LuTa7O19 (space group No. 188) by r2SCAN => ⟨q_Bader⟩(Lu) 2.32 e, ⟨q_Bader⟩(Ta) 3.08 e, ⟨q_Bader⟩(O) -1.26 e
Sr6RhAg (space group No. 163) by r2SCAN => ⟨q_Bader⟩(Sr) 0.90 e, ⟨q_Bader⟩(Rh) -3.15 e, ⟨q_Bader⟩(Ag) -2.26 e
Fr2Sb3 (space group Fmmm) by r²SCAN+rVV10 => ⟨q_Bader⟩(Fr) 0.73 e, ⟨q_Bader⟩(Sb) -0.48 e
Ti6CoN (space group P-1) by r2SCAN => ⟨q_Bader⟩(Ti) 0.68 e, ⟨q_Bader⟩(Co) -2.16 e, ⟨q_Bader⟩(N) -1.94 e
Mo3FeB3 (space group No. 63) by r2SCAN => ⟨q_Bader⟩(Mo) 0.77 e, ⟨q_Bader⟩(Fe) 0.06 e, ⟨q_Bader⟩(B) -0.79 e
AgNbTe2 (space group Cm) by r²SCAN+rVV10 => ⟨q_Bader⟩(Ag) 0.20 e, ⟨q_Bader⟩(Nb) 1.02 e, ⟨q_Bader⟩(Te) -0.61 e
(N2H6)2(N2H5)2(P6O18) (space group No. 2) by r²SCAN+rVV10 => ⟨q_Bader⟩(P) 3.86 e, ⟨q_Bader⟩(O) -1.56 e, ⟨q_Bader⟩(N) -0.83 e, ⟨q_Bader⟩(H) 0.52 e
Li4CuOsO6 (space group C2) by r²SCAN+U => ⟨q_Bader⟩(Li) 0.90 e, ⟨q_Bader⟩(Cu) 1.18 e, ⟨q_Bader⟩(Os) 2.51 e, ⟨q_Bader⟩(O) -1.22 e
BaPt2Ge2 (space group No. 12) by r2SCAN => ⟨q_Bader⟩(Ba) 1.37 e, ⟨q_Bader⟩(Pt) -0.87 e, ⟨q_Bader⟩(Ge) 0.18 e
CsGdTe2 (space group No. 166) by r²SCAN+rVV10 => ⟨q_Bader⟩(Cs) 0.76 e, ⟨q_Bader⟩(Gd) 1.78 e, ⟨q_Bader⟩(Te) -1.27 e
La5Pt6 (space group No. 65) by r2SCAN => ⟨q_Bader⟩(La) 1.56 e, ⟨q_Bader⟩(Pt) -1.30 e
Yb2SnGe2 (space group No. 127) by r2SCAN => ⟨q_Bader⟩(Yb) 1.37 e, ⟨q_Bader⟩(Sn) -0.43 e, ⟨q_Bader⟩(Ge) -1.16 e
MnCu6Au5 (space group No. 71) by r2SCAN => ⟨q_Bader⟩(Mn) 0.89 e, ⟨q_Bader⟩(Cu) 0.25 e, ⟨q_Bader⟩(Au) -0.47 e
TlPbDyBr6 (space group No. 163) by r²SCAN+rVV10 => ⟨q_Bader⟩(Tl) 0.73 e, ⟨q_Bader⟩(Pb) 1.22 e, ⟨q_Bader⟩(Dy) 2.03 e, ⟨q_Bader⟩(Br) -0.66 e
La2AgScSe5 (space group No. 36) by r²SCAN+rVV10 => ⟨q_Bader⟩(Ag) 0.19 e, ⟨q_Bader⟩(La) 1.84 e, ⟨q_Bader⟩(Sc) 1.78 e, ⟨q_Bader⟩(Se) -1.13 e
Ti2Sb (space group No. 139) by r2SCAN => ⟨q_Bader⟩(Ti) 0.91 e, ⟨q_Bader⟩(Sb) -1.82 e